Relaxed structures from a DFT study of an N vacancy near the interface of Al2SiO5 on GaN(0001)

They can include metastable forms and reference structures, such as a clean host or a free molecule. Learned potentials proposed many of the starting structures, and made any amorphous part.

A periodic cell (Al60Ga150H8N149O152Si30, net moment 1 μB), relaxed in HSE06:
549
Lattice="11.037 11.47 0 -11.92 11.47 0 0.5053 -0.5656 23.5528" pbc="T T T"
N 2.686 4.046 0.017
N -0.357 4.702 0.042
N 1.021 10.084 0.007
N -10.446 10.17 0.04
N 0.477 1.698 0.067
N -3.398 5.56 0.131
N -1.033 7.801 0.069
N -4.183 8.587 0.066
N 7.268 8.632 0.111
N -2.065 10.858 0.069
N 9.404 10.89 0.103
N -8.315 12.424 0.063
N 3.143 12.405 0.06
N 0.032 13.125 0.07
N 2.251 15.453 0.117
N -3.872 17.066 0.095
N -1.611 19.34 0.086
N 4.914 6.405 0.269
Ga -7.818 7.562 0.533
Ga -3.422 12.191 0.488
Ga 8.009 12.185 0.53
Ga -6.514 12.99 0.494
Ga 4.937 12.965 0.532
Ga -5.567 9.843 0.551
Ga 5.851 9.853 0.594
Ga -8.623 10.587 0.595
Ga 2.804 10.555 0.597
Ga -1.23 14.47 0.64
Ga -4.346 15.224 0.55
Ga 7.125 15.211 0.58
Ga 4.064 16.002 0.609
Ga -2.04 17.498 0.631
Ga -0.826 2.979 0.693
Ga 1.382 5.376 0.667
Ga -1.591 6.031 0.677
Ga -4.769 6.832 0.652
Ga 0.875 8.154 0.694
Ga -2.432 9.04 0.693
Ga -0.287 11.332 0.693
Ga -11.779 11.407 0.718
Ga -9.662 13.725 0.678
Ga 1.799 13.669 0.706
Ga -7.462 16.037 0.67
Ga 0.985 16.79 0.656
Ga 0.174 19.834 0.664
Ga 3.475 7.678 0.751
Ga -5.192 18.362 0.774
Ga -2.947 20.578 0.762
N -3.88 3.74 2.543
N -7.848 7.578 2.531
N -5.606 9.887 2.52
N -3.424 12.162 2.472
N 8.033 12.155 2.508
N -6.496 12.925 2.48
N 4.959 12.92 2.507
N -4.305 15.225 2.522
N -0.796 2.966 2.627
N -1.65 6.039 2.621
N -4.75 6.813 2.604
N 0.584 8.316 2.648
N -2.501 9.091 2.622
N 5.853 9.885 2.563
N -8.697 10.626 2.557
N 2.768 10.622 2.57
N -11.804 11.388 2.637
N -0.32 11.37 2.622
N -9.612 13.678 2.607
N 1.856 13.673 2.628
N -1.22 14.455 2.589
N -7.41 15.975 2.616
N 4.073 15.98 2.573
N 0.996 16.781 2.6
N -2.08 17.521 2.584
N 0.138 19.819 2.596
N 1.432 5.259 2.659
N 3.643 7.582 2.711
N -5.163 18.293 2.682
N -2.953 20.582 2.672
Ga -2.574 2.465 3.2
Ga 2.752 3.993 3.248
Ga -0.334 4.757 3.244
Ga -3.43 5.528 3.204
Ga -6.526 6.301 3.182
Ga 4.964 6.295 3.236
Ga -1.178 7.819 3.247
Ga -4.292 8.6 3.193
Ga -7.372 9.351 3.173
Ga 4.089 9.371 3.247
Ga -10.452 10.129 3.238
Ga 1.017 10.098 3.242
Ga -2.102 10.889 3.205
Ga 9.372 10.912 3.241
Ga -5.18 11.661 3.161
Ga 6.277 11.662 3.194
Ga -8.256 12.408 3.183
Ga 3.201 12.397 3.208
Ga 0.092 13.162 3.241
Ga -2.996 13.939 3.17
Ga -6.069 14.704 3.174
Ga 5.391 14.704 3.18
Ga 2.313 15.474 3.206
Ga -0.764 16.239 3.217
Ga -3.844 16.993 3.221
Ga 1.46 18.549 3.238
Ga -1.625 19.296 3.247
Ga 0.546 1.708 3.255
Ga 1.883 7.042 3.298
Ga 7.175 8.622 3.256
N -6.528 6.298 5.14
N -7.391 9.356 5.138
N -5.184 11.653 5.125
N -8.274 12.405 5.147
N -2.984 13.935 5.128
N -6.068 14.702 5.133
N 5.393 14.704 5.136
N 0.551 1.696 5.2
N -2.556 2.463 5.151
N 2.757 3.982 5.198
N -0.338 4.753 5.19
N -3.432 5.524 5.159
N 4.967 6.287 5.187
N 1.873 7.054 5.239
N -1.206 7.829 5.199
N -4.309 8.598 5.152
N 7.169 8.607 5.197
N 4.082 9.369 5.199
N -10.475 10.128 5.186
N 0.998 10.123 5.199
N -2.102 10.89 5.159
N 9.377 10.897 5.185
N 6.283 11.657 5.153
N 3.192 12.405 5.168
N 0.102 13.166 5.192
N 2.307 15.464 5.162
N -0.765 16.233 5.163
N -3.851 16.995 5.169
N 1.44 18.541 5.183
N -1.637 19.304 5.191
Ga 0.108 -0.087 5.831
Ga 2.323 2.201 5.816
Ga -0.788 2.971 5.792
Ga -3.881 3.738 5.775
Ga 4.526 4.505 5.791
Ga 1.432 5.263 5.814
Ga -1.661 6.038 5.783
Ga -4.765 6.809 5.766
Ga 6.728 6.805 5.79
Ga -7.825 7.578 5.798
Ga 3.652 7.571 5.814
Ga 0.56 8.345 5.839
Ga -2.545 9.103 5.793
Ga 8.941 9.106 5.809
Ga -5.634 9.869 5.782
Ga 5.838 9.876 5.822
Ga -8.705 10.623 5.81
Ga 2.755 10.628 5.842
Ga -0.338 11.38 5.824
Ga -3.421 12.159 5.783
Ga 8.046 12.16 5.804
Ga -6.511 12.924 5.769
Ga 4.95 12.929 5.786
Ga 1.872 13.683 5.811
Ga -1.222 14.449 5.783
Ga -4.305 15.205 5.772
Ga 4.073 15.987 5.774
Ga 1 16.749 5.794
Ga -2.083 17.511 5.788
Ga 0.129 19.82 5.829
N -0.784 2.968 7.74
N -3.882 3.731 7.727
N 4.511 4.508 7.74
N -1.654 6.037 7.726
N -4.776 6.804 7.719
N 6.717 6.802 7.737
N -7.83 7.574 7.745
N -2.548 9.098 7.749
N -5.649 9.87 7.741
N -3.413 12.16 7.736
N 8.053 12.155 7.749
N -6.524 12.93 7.718
N 4.937 12.933 7.732
N -1.217 14.451 7.735
N -4.306 15.205 7.722
N 4.061 15.987 7.725
N 0.999 16.752 7.742
N -2.079 17.514 7.729
N 0.091 -0.098 7.795
N 2.309 2.195 7.781
N 1.431 5.269 7.757
N 3.648 7.566 7.758
N 0.566 8.361 7.793
N 8.937 9.094 7.76
N 5.829 9.871 7.77
N -8.721 10.618 7.777
N 2.747 10.618 7.805
N -0.35 11.378 7.793
N 1.865 13.678 7.782
N 0.133 19.833 7.78
Ga -0.335 4.753 8.347
Ga -3.434 5.534 8.301
Ga -5.191 11.663 8.333
Ga 6.272 11.671 8.35
Ga -6.083 14.715 8.35
Ga -3.858 17.005 8.309
Ga 0.526 1.694 8.384
Ga -2.546 2.472 8.369
Ga 2.751 3.999 8.377
Ga -6.536 6.285 8.394
Ga 4.951 6.285 8.393
Ga 1.888 7.057 8.383
Ga -1.208 7.822 8.356
Ga -4.322 8.583 8.358
Ga 7.16 8.585 8.373
Ga -7.405 9.336 8.43
Ga 4.069 9.327 8.437
Ga -2.123 10.869 8.417
Ga 9.349 10.869 8.42
Ga -8.266 12.394 8.393
Ga 3.197 12.396 8.415
Ga 0.084 13.168 8.388
Ga -2.975 13.944 8.369
Ga 5.374 14.719 8.36
Ga 2.312 15.479 8.386
Ga -0.761 16.232 8.354
Ga 1.453 18.535 8.386
Ga -1.637 19.299 8.366
Ga -10.479 10.142 8.461
Ga 0.988 10.139 8.474
N -3.421 5.542 10.227
N -3.84 17.018 10.234
N 0.506 1.687 10.348
N -2.537 2.486 10.326
N 2.729 3.999 10.339
N -0.331 4.741 10.294
N 4.941 6.262 10.348
N 1.887 7.046 10.316
N -1.18 7.8 10.292
N -4.336 8.569 10.302
N 7.141 8.57 10.314
N -5.191 11.688 10.26
N 6.26 11.7 10.267
N -2.966 13.962 10.332
N -6.089 14.734 10.292
N 5.36 14.733 10.305
N -0.75 16.229 10.305
N 1.455 18.532 10.319
N -1.606 19.288 10.303
N -7.412 9.313 10.395
N 4.066 9.289 10.391
N -2.161 10.855 10.396
N 9.299 10.856 10.395
N -8.263 12.395 10.358
N 3.19 12.383 10.385
N 0.06 13.163 10.354
N 2.296 15.478 10.354
N 4.487 17.732 10.352
N -10.493 10.179 10.472
N 0.973 10.166 10.489
Ga -3.892 3.785 10.837
Ga -1.662 6.028 10.833
Ga -2.085 17.514 10.847
Ga 2.292 2.198 10.855
Ga 1.411 5.288 10.923
Ga -4.771 6.776 10.873
Ga 6.72 6.774 10.879
Ga 0.571 8.315 10.925
Ga -5.629 9.886 10.897
Ga 5.838 9.887 10.9
Ga -3.465 12.183 10.949
Ga -6.492 12.936 10.904
Ga 4.953 12.937 10.938
Ga 1.842 13.679 10.877
Ga -4.314 15.267 10.852
Ga 0.993 16.778 10.945
Ga 0.145 19.804 10.939
Ga -0.786 2.992 10.956
Ga 4.498 4.504 10.98
Ga -2.564 9.015 10.991
Ga 8.91 9.019 10.999
Ga -0.431 11.408 11.043
Ga 11.037 11.398 11.017
Ga 7.987 12.185 10.953
Ga -1.216 14.481 10.969
Ga 4.053 15.978 11.039
Ga -7.843 7.527 11.105
Ga 3.628 7.506 11.101
Ga -8.666 10.618 11.105
Ga 2.809 10.587 11.108
H -2.424 8.669 12.478
H -2.89 20.117 12.482
O -5.504 10.329 12.62
O 5.983 10.398 12.601
O 2.263 2.035 12.723
O -3.943 3.818 12.681
O -1.733 5.637 12.673
O -4.677 6.396 12.66
O 0.918 8.157 12.741
O 1.775 13.58 12.736
O -4.325 15.299 12.705
O -2.128 17.151 12.693
O -5.082 17.861 12.662
O 0.54 19.72 12.747
O 4.165 4.142 12.822
O 1.101 5.433 12.812
O -3.555 12.54 12.821
O 7.889 12.568 12.818
O -6.415 13.271 12.769
O 4.989 13.294 12.797
O 0.741 16.959 12.842
O -0.413 0.352 12.858
O -0.381 3.117 12.867
O 3.518 7.007 12.871
O 3.272 10.419 12.879
O -8.226 10.667 12.897
O -0.831 11.849 12.901
O -0.817 14.647 12.875
O 3.698 15.642 12.91
O 3.122 18.578 12.89
Al -4.769 13.729 13.406
Al 6.646 13.731 13.415
Al 0.618 1.728 13.467
Al -0.401 4.791 13.458
Al -3.335 5.42 13.466
Al 0.165 13.263 13.506
Al -8.01 13.705 13.497
Al -0.772 16.324 13.469
Al -3.722 16.917 13.501
Al 3.4 13.71 13.596
Al 2.079 6.61 13.725
Al 9.053 11.657 13.847
Al 1.712 18.145 13.785
Al -2.41 11.643 13.883
O -3.333 10.073 13.987
O 8.125 10.103 13.974
Si -5.018 10.05 14.088
Si 6.44 10.098 14.076
Al 6.339 7.061 14.245
Si 0.531 8.792 14.174
Si 0.117 20.323 14.184
Si 4.261 4.763 14.346
Al -5.151 7.026 14.266
O 1.315 10.168 14.438
Si 2.841 10.79 14.366
Si -8.624 10.875 14.422
Si 3.808 16.231 14.444
O -1.425 20.386 14.449
O -0.997 8.83 14.521
O -10.119 10.213 14.509
O -3.375 7.028 14.585
O -5.546 8.631 14.617
O 5.924 8.664 14.565
O 2.965 12.36 14.618
O -3.807 18.529 14.585
O 5.464 5.668 14.791
Al -2.67 8.614 14.846
Al 8.832 8.65 14.808
O -8.369 12.463 14.751
O 5.092 17.062 14.841
O -2.827 4.485 14.854
O -3.197 16.005 14.913
O 2.809 5.291 14.957
O 1.138 7.495 15.042
O -7.68 14.7 14.993
O 0.85 1.55 15.101
O -4.691 13.817 15.083
O 6.622 13.864 15.089
O 3.609 14.72 15.126
O 2.489 16.992 15.095
O 0.712 19.026 15.057
O -0.389 5.203 15.24
O -5.391 11.127 15.194
O 6.03 11.183 15.167
O 0.317 13.214 15.18
O -0.734 16.76 15.232
O 9.229 12.239 15.422
O -2.181 12.176 15.477
O -7.915 10.323 15.841
O 3.53 10.298 15.827
Si -1.837 4.739 16.02
Si -2.137 16.266 16.023
Al 0.031 6.702 16.358
O -2.952 9.197 16.416
O 8.566 9.222 16.381
Al -8.041 13.596 16.401
Al -0.357 18.28 16.414
Al 5.142 11.08 16.638
Al 0.571 12.294 16.553
Si -5.16 13.905 16.566
Si 6.183 13.886 16.582
Al 1.133 1.148 16.702
Al 2.382 4.604 16.662
Al -6.264 11.024 16.666
Al 3.129 13.884 16.738
O 0.687 10.587 16.846
O -6.46 12.886 16.808
O 4.808 12.983 16.825
O -1.794 14.893 16.844
O -1.606 3.367 16.877
O 1.317 14.994 16.946
O 1.288 3.263 16.962
O -1.854 6.093 16.957
O -10.705 10.795 16.992
Al 8.943 12.673 17.003
Al -2.417 12.759 17.033
Al 2.304 16.535 16.968
O -2.182 17.622 16.962
O -5.5 15.35 17.122
O 1.508 6.059 17.154
O 4.117 7.207 17.215
O -9.11 12.521 17.301
O 2.197 12.453 17.287
O 6.131 15.323 17.26
O -0.761 19.745 17.279
O 3.766 3.735 17.432
O -0.274 8.084 17.377
Al -8.853 10.696 17.379
Al 2.635 10.664 17.371
O 0.979 17.685 17.422
O 7.261 13.021 17.542
O -4.069 13.193 17.59
O -4.84 6.792 17.735
O 6.503 10.107 17.739
Al -0.217 14.723 17.686
O 3.528 15.351 17.747
O 3.391 18.046 17.683
O 6.786 6.71 17.776
Si 8.107 9.668 17.803
O -0.328 1.389 17.948
Al -0.15 3.212 17.859
Al 2.518 7.365 17.893
Si 0.371 9.407 17.93
Si -3.33 9.681 17.854
O -4.945 10.142 17.87
O -0.646 12.865 17.878
Si -0.067 20.99 17.935
O -9.484 9.086 18.148
O 2.01 9.067 18.074
Al -3.122 6.728 18.223
O -7.282 10.758 18.195
O 4.194 10.801 18.207
O 8.885 11.149 18.208
O -2.531 11.154 18.193
Si 5.331 7.101 18.273
Al -3.43 18.213 18.254
Al -6.657 15.478 18.414
Al 1.934 18.825 18.449
Si -6.226 6.822 18.524
Al 5.065 15.498 18.618
O -3.035 8.418 18.824
O 8.461 8.45 18.808
O 4.855 5.669 19.147
O -0.386 4.171 19.242
Al -6.15 9.891 19.168
Al 5.444 10.098 19.234
O -0.257 10.157 19.178
O -0.553 15.591 19.151
O -0.731 21.641 19.226
O -2.838 5.345 19.324
O -6.621 8.208 19.29
O 5.131 8.324 19.328
Al -1.183 11.591 19.274
Al 10.247 11.585 19.277
O -3.023 16.826 19.313
Al 7.012 13.168 19.393
O -2.455 2.576 19.526
O 2.434 6.755 19.478
Al -4.416 13.416 19.461
O -2.725 14.084 19.496
O -5.905 14.339 19.533
O 4.887 17.008 19.559
O 5.674 14.236 19.672
Si -2.087 15.605 19.681
Si -1.921 4.138 19.765
O 6.659 11.501 19.945
O 1.654 18.477 20.072
Si 3.492 5.871 20.19
O -4.466 11.79 20.188
O 3.117 4.394 20.551
O -0.824 0.943 20.902
O -1.242 12.392 20.895
O -5.996 10.036 20.951
O 5.334 10.065 21.116
O 2.942 9.062 21.248
O -5.092 7.476 21.344
O -8.487 9.181 21.344
O 1.232 11.046 21.306
O -10.212 11.17 21.312
O -4.283 13.892 21.341
O 0.974 14.043 21.349
O -1.738 15.337 21.308
O 1.906 16.205 21.326
O -2.493 18.829 21.338
O 1.346 2.743 21.39
O -1.556 3.82 21.383
O 0.307 5.883 21.386
O -2.014 7.233 21.375
O 0.315 8.532 21.375
O -3.37 9.775 21.37
O 8.036 9.874 21.381
O 7.124 13.345 21.389
O -5.796 16.02 21.439
Al -5.814 5.872 21.54
O 4.067 6.652 21.491
O 6.374 7.509 21.469
Al -6.837 8.469 21.538
Al 4.572 8.485 21.549
Si -4.596 10.794 21.457
Si 6.744 10.818 21.508
O -7.306 13.704 21.526
Al -2.502 13.676 21.503
O 4.131 14.015 21.474
O 6.201 15.905 21.509
O -0.102 17.532 21.504
Si 1.976 17.837 21.511
O 3.614 18.186 21.53
O -0.147 20.144 21.475
Al -2.141 2.105 21.564
Si -5.832 14.429 21.61
Si 5.746 14.363 21.568
Al 0.049 15.72 21.622
Al 3.135 3.151 21.718
Al 0.217 4.2 21.718
Al -3.485 8.069 21.72
Al 0.808 1.082 21.768
Si -0.482 7.204 21.85
Al 7.956 8.165 21.765
Si 1.535 9.53 21.784
Si -9.921 9.663 21.817
Al 0.383 12.448 21.766
Al 2.598 14.673 21.833
Si -1.002 18.826 21.887
Al 5.646 6.04 22.023
H -1.566 10.209 22.605
H 9.903 10.243 22.639
H 3.607 11.847 22.594
H -7.83 11.904 22.597
H -3.366 16.554 22.631
H -2.901 5.012 22.666
N -4.702 11.145 23.231
N 6.736 11.132 23.288
N -2.463 13.418 23.409
N 1.892 18.015 23.385
N -2.044 1.912 23.454
N -5.992 5.728 23.547
N -6.803 8.771 23.483
N 4.649 8.768 23.502
N -5.637 14.238 23.479
N 5.86 14.167 23.459
N -0.223 15.66 23.546
